| compound | space group | case | method | remark | result | experiment |
|---|---|---|---|---|---|---|
| ThCr2Si2-type LaNi2As2 | - | - | rVV10 | - | N(E) within ~0.2 eV of EF 0.551 states/eV per atom | - |
| Pd2Co3 | R-3m | +0.8% biaxial strain in the (001) plane | PBEsol | - | N(E) within ~0.2 eV of EF 1.006 states/eV per atom; spin polarisation in the vicinity of the Fermi level -69.42 %; largest atomic spin magnetic moment 1.896 μ_B; E(ε) − E(0) 2.117 meV/atom; mean in-plane stress σ∥ (positive = tensile) 3.385 GPa | - |
| hafnium(IV) telluride | - | ultrathin sheet | PET-OMat-S (machine-learned potential) | - | average in-plane Young's modulus of the sheet 39.16 N/m | - |
| InGaAlSb3 | Imm2 | - | RPBE | doubtful: it includes the strain energy of another functional's geometry | ΔHf -0.2 eV/atom | - |
| PtH4 | I4_1md | +2% biaxial strain in the (001) plane | HSE06@PBE | - | calculated bandgap 3.1 eV | - |
| LaFeGe3 | I4mm | - | PBEsol | - | N(E) within ~0.2 eV of EF 0.493 states/eV per atom; orientationally averaged unscreened plasma frequency 3.165 eV; in-plane Drude plasma frequency 2.718 eV; ħω_p,c 3.909 eV; ρ × λ (directional average) 19.57 10⁻¹⁶ Ω m²; ρλ perpendicular to the c-axis 25.17 10⁻¹⁶ Ω m² | - |
| Ti2CN | P-3m1 | +2.25% uniaxial strain along [0001], other dimensions held | LDA | - | N(E) within ~0.2 eV of EF 0.411 states/eV per atom; Fermi velocity averaged over the Fermi surface 3.775 10⁵ m/s | - |
| Pt3Zn3AlGe | Amm2 | - | PBE | - | N(E) within ~0.2 eV of EF 0.363 states/eV per atom | - |
| L12 Pd3Fe | - | - | WC | - | net magnetization 1.1 Bohr magnetons per atom | saturation moment per atom 1 μB (Cu3Au type, approximate value) |
| Cd2As3I | C2/c | +4.5% biaxial strain in the (001) plane | PBE+D3(BJ) | - | hole eff. mass (directional harmonic avg.) 0.421 m0 | - |
| GaSc2AlN4 | P2/m | - | PBE | without LO-TO splitting | top zone-centre optical mode 652 cm⁻¹ | - |
| PdAuSn8 | C222 | - | vdW-DF-cx | - | N(E) within ~0.2 eV of EF 0.382 states/eV per atom | - |
| MnPtBi | P4_2/mmc | - | r2SCAN | - | ΔHf -0.3 eV/atom | - |
| InAlN2 | P3m1 | +1% biaxial strain in the (0001) plane | GW (G0W0@PBE) | - | calculated direct band gap 1.726 eV | Al0.5In0.5N (alloy, wurtzite, P63mc): optical gap 2.56 eV (film, sputtered on sapphire, degenerate n-type 10^20-10^21 cm-3, Burstein-Moss shifted) |
| AgGaSSe | - | ultrathin sheet | PBE | - | ⟨dNN⟩ 2.469 angstrom; thickness excluding van der Waals radii 4.803 angstrom; a 3.804 angstrom; avg. NN distance at the Ag site (4 neighbors) 2.525 angstrom | - |
| NaCl-type stannous telluride | - | - | r2SCAN | - | crystallographic density Dx 6.311 g/cm^3; ⟨dNN⟩ 3.188 angstrom; a 6.376 angstrom; avg. NN distance at the Te site (6 neighbors) 3.188 angstrom | density 6.45 g/cm³ (298 K), a = 6.313 Å (300 K) |
| Lu3NiGa5 | P-62m | +1% uniaxial strain along [0001], other dimensions held | MACE-MPA-0 (machine-learned potential) | - | E(ε) − E(0) 0.893 meV/atom; uniaxial normal stress (compression negative) 1.544 GPa | - |
| tripotassium phosphide | P6_3/mmc | - | PW91 | - | calculated bandgap 0.2 eV | - |
| MgCdZn2Si2O8 | C2 | -1.5% biaxial strain in the (010) plane, other dimensions held | WC | - | me* 0.35 m0 | - |
| LaAg2 | Imma | on the lattice of LaZn2 | r2SCAN | - | ⟨dNN⟩ 2.811 angstrom; avg. NN distance at the Ag site (4 neighbors) 2.701 angstrom | - |
| B2NP | Cm | -1.5% biaxial strain in the (001) plane | PBE | - | hole eff. mass (directional harmonic avg.) 0.402 m0 | - |
| Au2ClI | R-3m | - | LDA | - | mean atomic volume 22 Å^3/atom | - |
| LaAgO2 | P-6m2 | -4.5% biaxial strain in the (0001) plane | PW91 | - | DOS at EF 0.018 states/eV per atom | - |
| NaSbTe2 | P4/mmm | - | BLYP | doubtful | N(E) within ~0.2 eV of EF 0.489 states/eV per atom | - |